{"formula": "WSi2", "sg": "I4/mmm", "case": "S trapped at a vacancy of Si, S next to 5 W and 9 Si", "xc": "DFT (r2SCAN)", "Bader charge of S [e]": -0.89, "Bader volume of S [Å³]": 14.6}
{"formula": "clean (111) surface of rhodium", "case": "S atom (in CH3S; bonded to C, and to 3 Rh of the surface) of reacted MeSH (split into CH3S (on Rh) and H (on Rh)), coverage 1.01 per nm²", "xc": "r²SCAN on r²SCAN+rVV10 geometries", "remark": "other products may be lower", "Bader charge of S (ground state) [e]": -0.14, "Bader charge of S (with the core hole, counting its charge) [e]": -0.27, "adsorbate's gain of Bader electrons with the core hole (which overstates the charge transfer)": 0.97}